Calculated properties

1. HfNi4S4 [I-42m, #121], (110)-plane biaxial strain: +1%, cell clamped out of plane: PBEsol mean density of states in a window of roughly ±0.2 eV centred on E_F 0.845 states/eV per atom, E(ε) − E(0) 2.603 meV atom⁻¹, average in-plane stress (σ_xx + σ_yy)/2 (tensile > 0) 2.471 GPa
2. ZnSe [Fm-3m]: r2SCAN mean density of states in a window of roughly ±0.2 eV centred on E_F 0.268 states/eV per atom, mean carrier speed at the Fermi energy 4.253 10⁵ m/s
3. MnNi2Al4 [R-3m]: BEEF-vdW mean density of states in a window of roughly ±0.2 eV centred on E_F 0.615 states/eV per atom, spin polarization P close to the Fermi level -63.54 %, maximum atom-resolved spin moment 1.915 Bohr magnetons
4. Pt2B [Pnnm, #58], at 16 GPa: mBEEF mean density of states in a window of roughly ±0.2 eV centred on E_F 0.239 states/eV per atom
5. U2Ta [P6/mmm]: vdW-DF-cx mean density of states in a window of roughly ±0.2 eV centred on E_F 1.480 states/eV per atom, mean carrier speed at the Fermi energy 2.125 10⁵ m/s
6. YbPt5 [Cm, #8]: HSE06 mean density of states in a window of roughly ±0.2 eV centred on E_F 0.818 states/eV per atom
7. BaYPd4 [F-43m, #216]: LDA (VWN) mean density of states in a window of roughly ±0.2 eV centred on E_F 0.647 states/eV per atom
8. Ca2ZnSn2 [C2/m, #12]: PBEsol mean density of states in a window of roughly ±0.2 eV centred on E_F 0.333 states/eV per atom
9. Sr2LiAuIn4 [Amm2, #38]: HLE17 mean density of states in a window of roughly ±0.2 eV centred on E_F 0.465 states/eV per atom
10. Y4Hf3 [I4/mmm], +3% biaxial strain in the (001) plane, other dimensions held: r2SCAN (remark: doubtful: the average over energy may be far from the value at the Fermi level itself, and can even change the other way) mean density of states in a window of roughly ±0.2 eV centred on E_F 1.645 states/eV per atom
11. PrScSb [I4/mmm, #139]: r2SCAN mean density of states in a window of roughly ±0.2 eV centred on E_F 1.300 states/eV per atom, spin polarization P close to the Fermi level 86.51 %, maximum atom-resolved spin moment 2.347 Bohr magnetons
12. Zr2Mo2C3N [R-3m, #166]: PBEsol mean density of states in a window of roughly ±0.2 eV centred on E_F 0.373 states/eV per atom
13. LaCoIn6 [P4/mmm, #123]: BEEF-vdW mean density of states in a window of roughly ±0.2 eV centred on E_F 0.481 states/eV per atom, isotropic shear modulus μ (Hill approximation) 25.78 GPa, isotropic Young's modulus in the Voigt–Reuss–Hill (VRH) scheme 66.33 GPa, C11 83.53 GPa, C12 40.41 GPa, C13 36.69 GPa
14. Ca2Pd6Ga [C2/m, #12], -2% axial strain in the [100] direction: r2SCAN+rVV10 mean density of states in a window of roughly ±0.2 eV centred on E_F 0.338 states/eV per atom
15. VFe [P4/nmm, #129]: LDA+SOC mean density of states in a window of roughly ±0.2 eV centred on E_F 0.723 states/eV per atom, maximum atom-resolved spin moment 1.776 Bohr magnetons, largest absolute orbital contribution to an atom's magnetic moment 0.040 Bohr magnetons [experiment: VFe (Pm-3m): ordered moment 0.91 μB (for Fe, ordered alloy, average Fe moment)]
16. ScPdSn [P-62m, #189], +2% uniaxial deformation along [0001], cell otherwise fixed: PBEsol mean density of states in a window of roughly ±0.2 eV centred on E_F 0.348 states/eV per atom, E(ε) − E(0) 2.729 meV atom⁻¹, applied uniaxial stress (σ > 0 for tension) 2.476 GPa
17. UPdZn [P-62m, #189]: optB88-vdW+SOC (remark: not the ground state) mean density of states in a window of roughly ±0.2 eV centred on E_F 1.673 states/eV per atom, maximum atom-resolved spin moment 1.807 Bohr magnetons, largest absolute orbital contribution to an atom's magnetic moment 1.576 Bohr magnetons
18. VO2(R), +3% axial strain in the [110] direction: BEEF-vdW mean density of states in a window of roughly ±0.2 eV centred on E_F 0.528 states/eV per atom, spin polarization P close to the Fermi level 98.02 %, maximum atom-resolved spin moment 1.111 Bohr magnetons
19. NbNi3 [P63/mmc, #194]: r2SCAN mean density of states in a window of roughly ±0.2 eV centred on E_F 0.530 states/eV per atom
20. δ-TiH2 [Fm-3m, #225]: LAK mean density of states in a window of roughly ±0.2 eV centred on E_F 0.559 states/eV per atom, mean carrier speed at the Fermi energy 1.960 10⁵ m/s
21. Pd4NiAuSn2 [Pmmm, #47]: MS1 mean density of states in a window of roughly ±0.2 eV centred on E_F 0.452 states/eV per atom
22. Ti3Se2Te4 [P-3m1, #164], at the lattice parameters of Zr3Se2Te4: r2SCAN+D3(BJ) mean density of states in a window of roughly ±0.2 eV centred on E_F 0.491 states/eV per atom, isotropic shear modulus μ (Hill approximation) 12.81 GPa, isotropic Young's modulus in the Voigt–Reuss–Hill (VRH) scheme 28.34 GPa, C11 59.71 GPa, C12 6.97 GPa, C13 2.07 GPa
23. TiMoAs2 [Pmc21, #26]: SOGGA mean density of states in a window of roughly ±0.2 eV centred on E_F 0.414 states/eV per atom
24. Hf2PtNiSi4 [Pm, #6]: AM05 mean density of states in a window of roughly ±0.2 eV centred on E_F 0.284 states/eV per atom